First-principles data

Compound; Symmetry; System; Functional; Remark; Result; experiment
rhombohedral Ta₂RhC; R3̄m; neutral missing tantalum atom (v_Ta), pure-element reservoirs, 28-atom supercell; HSE06; doubtful: it includes the strain energy of another functional's geometry; formation energy E_f 3.96 eV; -
(101) tetragonal YHf₂Rh₃ surface; P4/mmm; film thickness 9.2 Å; r2SCAN+SOC; doubtful: it includes the strain energy of another functional's geometry; surface energy per unit area 2.01 J/m²; -
cubic ScCoPdAl; F4̄3m; neutral missing cobalt atom (v_Co), pure-element reservoirs, 32-atom supercell; PBEsol; -; formation energy E_f 0.37 eV; -
trigonal Ba₂SrBr₆; P31m; neutral strontium self-interstitial (Srᵢ), simulation box of 27 atoms; PBEsol0; -; calculated largest gap near EF 4.390 eV; -
(112̄0) rhombohedral V₂IrC surface; R3m; film thickness 8.5 Å; PBEsol; -; electron work function 4.25 eV; -
trigonal SbSeBr; P3m1; -; DSH; -; calculated VBM–CBM gap 1.61 eV; SbSeBr (SbSI type, Pnma): band gap = 1.84 eV
Ta3WS7Se; Cm; Br substituting for S (site 2 of 7), 1 in 21; HSE06+D3(BJ); -; energy of substitution -0.19 eV; -
(111) cubic Ca₆Mg₂O surface; Fm3̄m; film thickness 11.7 Å; HISS; doubtful: it includes the strain energy of another functional's geometry; surface energy per unit area 0.61 J/m²; -
(112̄0) trigonal K₃Cl₂I surface; P3̄m1; film thickness 4.6 Å; PBEsol; -; electron affinity 1.56 eV; -
cubic Ni₃CuAl₄; Im3̄m; -; LDA; -; density of states N(E) averaged over approximately EF ± 0.4 eV 0.340 states/eV per atom; -
monoclinic Pt₃SeS₅; Cm; ultrathin sheet, 2 layers thick; mTASK; doubtful; E_vac − E_VBM 5.53 eV; -
Ca6SSe3Te2; C2/m; -; HSE06; -; average distance between Ca and its 6 nearest neighbours 3.032 Å; -